| formula | space group | theory | result |
|---|---|---|---|
| intermetallic Sr2Zn3AlSn4 | P-4m2, No. 115 | r2SCAN | magnitude of e²qQ/h at the Al site 5.03 MHz; highest-frequency Al NQR line 1.51 MHz |
| V4MnRu | Cmmm | r2SCAN | magnitude of e²qQ/h at the Ru site 25.7 MHz; highest-frequency Ru NQR line 7.69 MHz |
| Sr6AuAs2N | P21/c, No. 14 | r²SCAN+rVV10 | magnitude of e²qQ/h at the N site 0.719 MHz; highest-frequency N NQR line 0.684 MHz |
| bismuth indium bromide (BiInBr6) | C2, No. 5 | r²SCAN+rVV10 | magnitude of e²qQ/h at the In site 14.5 MHz; highest-frequency In NQR line 2.39 MHz |
| RaSrHfSnO6 | F-43m, No. 216 | r2SCAN | magnitude of e²qQ/h at the O site 3.14 MHz; highest-frequency O NQR line 0.905 MHz |
| Ca3Ti2Si3O12 | Ia-3d, No. 230 | r²SCAN+U | magnitude of e²qQ/h at the Ti site 44.1 MHz; highest-frequency Ti NQR line 9.45 MHz; electric field gradient (EFG) Vzz at silicon nuclei -1.48 ×10²¹ V/m²; silicon electric field gradient (EFG) asymmetry parameter 0.00; electric field gradient (EFG) Vzz at oxygen nuclei 5.57 ×10²¹ V/m²; oxygen electric field gradient (EFG) asymmetry parameter 0.32 |
| C8H8FNO | Cc, No. 9 | r²SCAN+rVV10 | magnitude of e²qQ/h at the N site 3.02 MHz; highest-frequency N NQR line 2.67 MHz; electric field gradient (EFG) Vzz at fluorine nuclei 27.2 ×10²¹ V/m²; fluorine electric field gradient (EFG) asymmetry parameter 0.15 |
| potassium uranium tantalum oxide (K2U3TaO12) | C2/m, No. 12 | r²SCAN+U | magnitude of e²qQ/h at the Ta site 516 MHz; highest-frequency Ta NQR line 107 MHz |
| LaTiTeO6 | P312 | r2SCAN | magnitude of e²qQ/h at the Ti site 5.95 MHz; highest-frequency Ti NQR line 1.28 MHz; electric field gradient (EFG) Vzz at tellurium nuclei 1.17 ×10²¹ V/m²; tellurium electric field gradient (EFG) asymmetry parameter 0.00; electric field gradient (EFG) Vzz at oxygen nuclei 8.24 ×10²¹ V/m²; oxygen electric field gradient (EFG) asymmetry parameter 0.25 |
| intermetallic SrMgRh | P-62m, No. 189 | r2SCAN | magnitude of e²qQ/h at the Mg site 3.57 MHz; highest-frequency Mg NQR line 1.07 MHz |
| intermetallic Mg2MnPd6 | P42/mnm, No. 136 | r2SCAN | magnitude of e²qQ/h at the Mn site 11.5 MHz; highest-frequency Mn NQR line 3.18 MHz |
| C26H38Cl2N2O4Ru2 | P-1, No. 2 | r²SCAN+rVV10 | magnitude of e²qQ/h at the Ru site 80.4 MHz; highest-frequency Ru NQR line 22.3 MHz; electric field gradient (EFG) Vzz at chlorine nuclei 15.9 ×10²¹ V/m²; chlorine electric field gradient (EFG) asymmetry parameter 0.10; magnitude of e²qQ/h at the Cl site 31.3 MHz; highest-frequency Cl NQR line 15.7 MHz |
| BaSrPbBr6 | P-31c | r²SCAN+rVV10 | magnitude of e²qQ/h at the Br site 74.8 MHz; highest-frequency Br NQR line 43.2 MHz |
| intermetallic MgPdGa4 | Cmcm, No. 63 | r2SCAN | magnitude of e²qQ/h at the Pd site 9.15 MHz; highest-frequency Pd NQR line 2.63 MHz |
| gadolinium palladium aluminum germanide (Gd3PdAl3Ge2) | P-62m, No. 189 | r2SCAN | magnitude of e²qQ/h at the Pd site 2.57 MHz; highest-frequency Pd NQR line 0.718 MHz; electric field gradient (EFG) Vzz at aluminum nuclei -1.92 ×10²¹ V/m²; aluminum electric field gradient (EFG) asymmetry parameter 0.04; magnitude of e²qQ/h at the Al site 6.82 MHz; highest-frequency Al NQR line 2.05 MHz |
| potassium strontium cobalt bromide (KSrCoBr5) | C2/c, No. 15 | r²SCAN+U+rVV10 | magnitude of e²qQ/h at the Sr site 40.9 MHz; highest-frequency Sr NQR line 6.78 MHz; electric field gradient (EFG) Vzz at cobalt nuclei 1.17 ×10²¹ V/m²; cobalt electric field gradient (EFG) asymmetry parameter 0.99; magnitude of e²qQ/h at the Co site 11.9 MHz; highest-frequency Co NQR line 2.28 MHz |